Calculated properties

Crystal & Symmetry & System & Theory & Remark & Result \\
\hline
amorphous SiO$_2$ with 4.1 OH/nm² & - & band of the Si-O stretch of OH bonded to Si (mixed with the motion of the slab's own bonds; the 3rd highest in wavenumber of 3 such; one mode per cell) at the reacting site after the step O-H* + HfCl4 → O-HfCl3* + HCl, 1.5 nm² supercell & r2SCAN+rVV10 & such values missed their lab check in r2SCAN+rVV10; one small patch, and a learned potential made the glass; the product may have lower forms & harmonic wavenumber 933 cm-1; harmonic wavenumber with D in place of H 916 cm-1 \\
amorphous Si4O5N2 & - & reaction Si-O + H2 → Si-H + H-O of one molecule with one Si-O bond, at one 1.65 Å bond picked as typical, with the attacked Si bonded to 2 O and 2 N, and the leaving O to 2 Si at an angle of 139° to the bond & PBE0-D3(BJ) on r2SCAN+rVV10 geometries & a learned potential made the glass & calculated gap of the cell at Γ (before the molecule comes) 6.73 eV; calculated gap of the cell at Γ (with the molecule beside it, before it reacts) 6.79 eV; calculated gap of the cell at Γ (in the product) 6.58 eV \\
In-Ga-Zn oxide (amorphous, 4:1:1 metal atomic ratio) & - & O atom (bonded to 1 In, 1 Ga and 2 Zn at 1.90 to 2.16 Å), non-defective cell, melt-quench realization 6 & r2SCAN & such values missed their lab check; a learned potential made the glass & quadrupole coupling C_Q of ¹⁷O -3.13 MHz; field-gradient asymmetry η 0.82 \\
interstitial fluorine in amorphous indium gallium zinc oxide (In:Ga:Zn = 1:1:2) & - & mean over 3 sites with 2 In + 1 Zn around the defect's anion, Fermi level at the conduction band minimum, against ½F2 & HSE06 & a learned potential made the glass; not checked against measurements & formation energy (charge -1) -3.33 eV \\
cubic Y2O3 & Ia-3 & N on O's site next to Si on Y's site, charge 0, C1 symmetry, local vibrational mode: the 3rd highest of 4 & r2SCAN & - & angle of the motion from a ⟨110⟩ direction (for the defect's Si) 8 degrees \\
gaseous BCl(OEt) & - & name: chloro(ethoxo)boron & binary-encounter-Bethe (BEB) theory on Hartree-Fock orbitals with an ωB97M-V threshold & this method missed its lab check & peak total electron-impact ionization cross section 11.3 Å² \\
tetragonal Nb$_4$N$_3$ & I4/mmm & indium diffusing by the vacancy mechanism, Nb sublattice, paired with V_Nb, rich limits at the elemental references or the onset of spontaneous vacancy formation, other compounds not considered & PBEsol on r2SCAN geometries & the same calculation in r2SCAN missed its lab check; diffusion in real samples may be far faster & activation energy of diffusion with equilibrium vacancies (Nb-rich) 5.41 eV; activation energy of diffusion with equilibrium vacancies (N-rich) 3.37 eV \\
β-Si$_3$N$_4$(0001) terminated with 6.0 NH$_2$ and 6.0 NH groups per nm² & - & reaction N-SiH(NH2)(NMe2)* + NH3 → N-SiH(NH2)2* + HNMe2 (co-reactant's ligand exchange; following N-H* + SiH(NMe2)3 → N-SiH(NMe2)2* + HNMe2 and then N-SiH(NMe2)2* + NH3 → N-SiH(NH2)(NMe2)* + HNMe2; the grafted Si is bonded to one NH of the surface), 1.50 nm² surface cell & rev-vdW-DF2//r2SCAN+rVV10 & not checked against measurements & adsorption energy before reaction (negative if bound) -0.34 eV; reaction energy (from the separated reactants to the separated products) 0.15 eV; reaction energy (from the separated reactants to the separated products, at the best site found) 0.11 eV; reaction energy (from the separated reactants to the adsorbed products, before desorption) -0.20 eV; desorption energy of the gaseous product 0.36 eV \\